Q: What does HSE give for tetragonal Co2WSi2 (space group I4/mmm)?
A: The ΔHf is 0.04 eV atom⁻¹.

Task: estimate the r²SCAN result for cubic IrMn7 (space group Fm-3m) (uniaxially strained by +0.5% along [001]).
Answer: magnetization M 3.47 μB per atom

In experiments on unstrained Bi2Te3 (R-3m), the smallest direct gap is 0.18 eV and the hole mass is 0.2 m_e (300 K).
Q: What does HSE06+D3 give for rhombohedral Bi2Te3 (space group R-3m) (ε = +2.4% along [0001], all other strain components zero)?
A: The calculated direct gap Eg,dir is 0.987 eV, the hole effective mass (harmonic mean over directions) is 0.283 mₑ, the energy relative to the unstrained structure is 1.670 meV atom⁻¹ and the axial stress under uniaxial loading (tensile positive) is 0.499 GPa.

Q: What does PET-OMat-S (machine-learned potential) give for orthorhombic ordered MnSe0.5Te0.5 (space group Pmmn) (+1% isotropic strain within the (001) plane) (remark: not the ground state)?
A: The energy relative to the unstrained structure is 1.060 meV atom⁻¹ and the average in-plane normal stress (+ tensile, − compressive) is 0.782 GPa.

Q: What does PET-OMat-S (machine-learned potential) give for tetragonal Ca2VInAl2S8 (space group P-42m)?
A: The lowest ω_opt(Γ) (< 0 if imaginary) is 68.38 cm-1.

When SiS2 (orthorhombic, Ibam) is measured, the density is 2.04 g/cm³.
Q: What does HSE06+D3 give for tetragonal SiS2 (space group I4/mcm)?
A: The D_calc is 1.779 g/cm3, the mean nearest-neighbour distance is 2.126 Å, the lattice parameter a is 7.864 Å, the unit cell dimension c is 5.568 Å and the mean distance d_avg of the 2 nearest atoms from the S site is 2.126 Å.

Task: estimate the MS-PBEl result for ZrV2SiC4 (space group P3m1).
Answer: ΔHf 0.03 eV atom⁻¹

Task: estimate the optPBE-vdW result for hexagonal CsSnSb (space group P6_3mc).
Answer: elastic constant C13 12.52 GPa, elastic constant C33 33.95 GPa, elastic constant C44 13.94 GPa, VRH Poisson's ratio 0.255, longitudinal sound velocity vl (polycrystalline) 2.753 km s⁻¹ and transverse elastic wave velocity in the polycrystal 1.580 km s⁻¹

Task: estimate the PET-OMat-S (machine-learned potential) result for CsLiTeSe (space group P3m1) (remark: without LO-TO splitting).
Answer: ω_max(Γ) 236 cm-1

Q: What does EAM (force field) give for rhombohedral Ti7Mo6 (space group R-3m) (+1.5% isotropic strain within the (0001) plane)?
A: The atomic volume is 18.2 Å^3/atom.

Q: What does HSE give for Ba2PbMnO6 (space group P-3m1) (spins 120° spiral) (remark: doubtful)?
A: The energy relative to the solution from a ferromagnetic initial guess is -10.79 meV per Mn atom.

Q: What does r²SCAN give for orthorhombic Mg2TiO4 (space group Imma) (-1.6% isotropic strain within the (010) plane)?
A: The energy relative to the unstrained structure is 5.504 meV atom⁻¹ and the average in-plane normal stress (+ tensile, − compressive) is -4.888 GPa.

Q: What does PBEsol+DMFT give for corundum-type V2O3 (uniaxially strained by +2% along [11-20])?
A: The largest long-lived d-shell local moment in the paramagnetic state is 1.653 Bohr magnetons, the maximum short-time (τ = 0) d-shell moment is 2.068 Bohr magnetons and the quasiparticle mass renormalisation is 4.965.

Q: What does GGA-PBEsol give for monoclinic BaCdIn (space group C2/m)?
A: The density of states within about 0.2 eV of the Fermi energy is 0.734 states/eV per atom.

Q: What does HSE06+D3 give for triclinic LiYI4 (space group P-1)?
A: The energy relative to the P2/m ordering is -3.859 meV atom⁻¹.

Q: What does GGA-PBEsol give for orthorhombic Hf2Zr4RuSn2 (space group Amm2)?
A: The ΔHf is -0.46 eV atom⁻¹.

Task: estimate the GGA-PBEsol result for Sc4C2SbAs (space group P-6m2) (-1% biaxial strain in the (11-20) plane).
Answer: density of states within about 0.2 eV of the Fermi energy 0.287 states/eV per atom, energy relative to the unstrained structure 2.202 meV atom⁻¹ and average in-plane normal stress (+ tensile, − compressive) -2.037 GPa

Task: estimate the GGA-PBEsol result for Ag2In4BiSbSe4 (space group C222).
Answer: lowest ω_opt(Γ) (< 0 if imaginary) 20.82 cm-1

Q: What does BLYP give for tetragonal MgFeSn (space group P4/nmm) (↑↑↓↓ spin order)?
A: The density of states within about 0.4 eV of the Fermi energy is 0.824 states/eV per atom and the maximum atom-resolved spin moment is 2.503 Bohr magnetons.

Q: What does PET-OMat-S (machine-learned potential) give for rhombohedral KAgCl3 (space group R-3c) (+1.6% isotropic strain within the (0001) plane)?
A: The atomic volume is 26.8 Å^3/atom.

Measurements on ZnS (cubic, F-43m) find a shear modulus of 33 GPa (polycrystal, 293 K). Measurements on ZnS (phase not stated) find a Young's modulus of 74.5 GPa (FLIR grade).
Q: What does GGA-PBEsol give for 9R-ZnS?
A: The Hill shear modulus is 34.32 GPa, the E_Hill is 89.89 GPa, the elastic constant C11 is 127.9 GPa, the elastic constant C12 is 59.56 GPa and the elastic constant C13 is 46.42 GPa.

Task: estimate the LDA result for hexagonal Hf2FeN (space group P6_3/mmc).
Answer: atomic volume 13.4 Å^3/atom

Task: estimate the r2SCAN+D3(BJ) result for triclinic C10H8Br2Cl2P2Pt (space group P-1).
Answer: atomic volume 13.7 Å^3/atom

Q: What does EV93 give for monoclinic RbTaP2O8 (space group C2/m) (uniaxially strained by +1% along [001])?
A: The calculated direct gap Eg,dir is 3.793 eV.